Relaxed structures from a DFT study of the reaction SiH3N(CH3)2* → SiH2N(CH3)2* + H* on Ni/Si-terminated NiSi(111) precovered with 6.9 Cl per nm²

They can include metastable forms and reference structures, such as a clean host or a free molecule. Learned potentials proposed many of the starting structures, and made any amorphous part.

A slab (Cl8Ni42Si48), relaxed in rev-vdW-DF2 with the first 51 atoms held:
98
Lattice="12.2077 0 0 -3.6401 9.4845 0 0 0 27.5" pbc="T T F"
Si 10.925 0.632 6
Si 5.643 3.794 6
Si 0.36 6.955 6
Ni 10.224 2.833 6.214
Ni 4.942 5.995 6.214
Ni -0.341 9.156 6.214
Si 5.426 0.475 6.349
Si 0.144 3.637 6.349
Si 7.069 6.798 6.349
Si 1.746 1.488 6.425
Si 8.671 4.65 6.425
Si 3.389 7.811 6.425
Ni 3.874 2.291 6.56
Ni -1.409 5.453 6.56
Ni 5.516 8.614 6.56
Si 8.455 1.331 6.774
Si 3.172 4.492 6.774
Si -2.11 7.654 6.774
Ni 6.365 2.25 7.511
Ni 1.083 5.412 7.511
Ni 8.008 8.573 7.511
Ni -0.119 1.743 7.78
Ni 6.806 4.905 7.78
Ni 1.523 8.066 7.78
Si 9.998 2.662 8.517
Si 4.716 5.824 8.517
Si -0.567 8.985 8.517
Ni 2.372 1.702 8.731
Ni 9.297 4.863 8.731
Ni 4.015 8.025 8.731
Si 6.102 0.357 8.942
Si 4.499 2.505 8.866
Si 0.82 3.518 8.942
Si -0.783 5.667 8.866
Si 7.745 6.68 8.942
Si 6.142 8.828 8.866
Ni 8.229 1.16 9.077
Ni 2.947 4.321 9.077
Ni -2.336 7.483 9.077
Si 0.603 0.2 9.291
Si 7.528 3.361 9.291
Si 2.246 6.522 9.291
Ni 10.721 1.119 10.028
Ni 5.438 4.28 10.028
Ni 0.156 7.441 10.028
Ni 4.236 0.612 10.296
Ni -1.046 3.773 10.296
Ni 5.879 6.934 10.296
Si 2.147 1.531 11.033
Si 9.072 4.692 11.033
Si 3.789 7.854 11.033
Ni 1.442 3.736 11.181
Ni 8.367 6.928 11.222
Ni 6.69 0.577 11.309
Si 8.835 1.371 11.413
Si 5.157 2.395 11.393
Si 3.576 4.521 11.414
Si -1.697 7.697 11.424
Si 6.787 8.731 11.395
Si -0.111 5.546 11.459
Ni 2.035 6.296 11.515
Ni 0.39 0.054 11.612
Ni 7.316 3.207 11.61
Si 6.623 5.403 11.745
Si -0.313 2.246 11.758
Si 1.316 8.52 11.806
Ni -0.843 9.479 12.647
Ni 9.722 3.098 12.738
Ni 4.455 6.239 12.727
Ni 3.27 2.639 12.817
Ni -1.993 5.749 12.821
Ni 4.916 8.949 12.861
Si 1.305 3.577 13.545
Ni 5.735 2.406 13.556
Si 8.215 6.62 13.562
Ni 7.367 8.794 13.556
Ni 0.478 5.747 13.669
Si 2.535 6.639 13.794
Ni -0.431 1.852 13.9
Ni 6.484 4.962 13.885
Si 6.619 0.232 13.981
Si 7.817 2.952 14.014
Si -1.094 7.495 14.029
Ni 1.04 8.278 13.985
Si 4.3 4.242 14.08
Si -2.734 9.272 14.053
Si 9.565 1.105 14.176
Si 4.094 1.036 14.264
Si -1.053 4.124 14.259
Si 5.859 7.249 14.257
Cl 0.622 1.022 15.841
Cl 7.573 4.133 15.852
Cl 3.697 4.453 16.083
Cl 3.014 9.174 16.064
Cl 3.739 1.081 16.305
Cl 9.48 1.202 16.277
Cl -1.213 4.367 16.32
Cl 5.748 7.226 16.323
